Calculations on InZn2Ca (Fm-3m) with rSCAN yield a calculated E_g of 0.00 eV.
With MS0, we obtain for CaYPt2 (P4/mmm) (+1.5% uniaxial strain along [001]) a D(E) averaged from about 0.2 eV below to about 0.2 eV above E_F of 0.432 states/eV per atom, an energy difference ΔE with respect to the unstrained lattice of 1.536 meV per atom and an applied uniaxial stress (σ > 0 for tension) of 1.353 GPa.
With PET-MAD-S 1.6 (machine-learned potential), we obtain for GaPtSi (F-43m) a polycrystalline shear modulus in the Voigt-Reuss-Hill approximation of 21.89 GPa, a VRH-averaged elastic modulus E of 62.14 GPa, a second-order elastic constant C11 of 144.7 GPa, a second-order elastic constant C12 of 121.1 GPa, a second-order elastic constant C44 of 33.01 GPa and a Poisson's ratio (Voigt–Reuss–Hill average) of 0.420.
Calculations on TlRhTiMg (F-43m) with DFT-r2SCAN (remark: without LO-TO splitting) yield a highest Γ-point phonon frequency of 297 1/cm.
In experiments on Mn3Si (Fm-3m), the formation enthalpy is -0.278 eV/atom (298 K). Calculations on Mn3Si (P63/mmc) with SevenNet-0 (machine-learned potential) (remark: not the ground state) yield an enthalpy of formation of -0.30 eV atom⁻¹.
Calculations on InNb2C (R3m) with DFT-HSE06 yield an enthalpy of formation of -0.58 eV atom⁻¹.
Calculations on VMoP2 (Pmm2) (1 + 1 superlattice) with DFT-PBEsol yield a λ of 0.250 and a conduction-electron mean free path at 300 K of 7.896 nm.
With DFT-HSE06, we obtain for SnInMg2Sr (I4mm) a D(E) averaged from about 0.2 eV below to about 0.2 eV above E_F of 0.219 states/eV per atom, a polycrystalline shear modulus in the Voigt-Reuss-Hill approximation of 30.11 GPa, a VRH-averaged elastic modulus E of 72.41 GPa, a second-order elastic constant C11 of 76.13 GPa, a second-order elastic constant C12 of 18.97 GPa and a second-order elastic constant C13 of 20.75 GPa.
With r2SCAN+D3(BJ), we obtain for TeAsCl (P3m1) a calculated E_g of 1.31 eV.
Calculations on RhTeS2 (C2/m) with DFT-r2SCAN yield a lowest optical phonon frequency at Γ (imaginary shown as negative) of 50.12 1/cm.
Calculations on Na3ScY2O6 (C2/m) (at the lattice parameters of Y2ScCu3O6) with vdW-DF2 yield a calculated direct band gap of 2.295 eV.
Calculations on Ga2PtRh3 (P2/m) (+1% equibiaxial strain in (001)) with HISS yield a D(E) averaged from about 0.2 eV below to about 0.2 eV above E_F of 0.429 states/eV per atom, an energy difference ΔE with respect to the unstrained lattice of 3.466 meV per atom and an average in-plane stress (σ_xx + σ_yy)/2 (tensile > 0) of 3.704 GPa.